[PET-OMat-S (machine-learned potential)] Fe6Co6PtNi [P4mm, #99]: lowest q = 0 optical phonon frequency ν_opt (minus sign if imaginary) = 53.80 1/cm
[PET-MAD-S 1.6 (machine-learned potential)] wurtzite InN [P63mc], -1.5% uniaxial strain along [0001]: lowest q = 0 optical phonon frequency ν_opt (minus sign if imaginary) = 88.73 1/cm
[Stillinger-Weber (force field)] Hg4SeTe3 [I-42m, #121]: lowest q = 0 optical phonon frequency ν_opt (minus sign if imaginary) = 54.61 1/cm
[PET-OMAD-S (machine-learned potential)] LiPd [P-6m2, #187], (10-10)-plane biaxial strain: +3%, cell clamped out of plane: lowest q = 0 optical phonon frequency ν_opt (minus sign if imaginary) = 152.7 1/cm
[SevenNet-l3i5 (machine-learned potential)] beta-WSi2, under biaxial strain of +0.8% in the (0001) plane: lowest q = 0 optical phonon frequency ν_opt (minus sign if imaginary) = 87.05 1/cm
[PET-OMat-S (machine-learned potential)] cubic SrTiO3 [Pm-3m, #221], -1% axial strain in the [001] direction: lowest q = 0 optical phonon frequency ν_opt (minus sign if imaginary) = -141.3 1/cm
[SevenNet-0 (machine-learned potential)] R8 Si: lowest q = 0 optical phonon frequency ν_opt (minus sign if imaginary) = 105.7 1/cm
[MACE-MPA-0 (machine-learned potential)] cubic perovskite BaMoO3 [Pm-3m], +2% biaxial strain in the (110) plane: lowest q = 0 optical phonon frequency ν_opt (minus sign if imaginary) = 86.80 1/cm
[PET-MAD-S 1.6 (machine-learned potential)] TiSeN2S [I-4m2, #119]: lowest q = 0 optical phonon frequency ν_opt (minus sign if imaginary) = -184.2 1/cm
[GGA-PBEsol] KMgBi [P4/nmm, #129]: lowest q = 0 optical phonon frequency ν_opt (minus sign if imaginary) = 54.07 1/cm
[r2SCAN+rVV10] mackinawite (FeS): lowest q = 0 optical phonon frequency ν_opt (minus sign if imaginary) = 261.3 1/cm
[MACE-MPA-0 (machine-learned potential)] SMoO6 [P4/mmm]: lowest q = 0 optical phonon frequency ν_opt (minus sign if imaginary) = -565.5 1/cm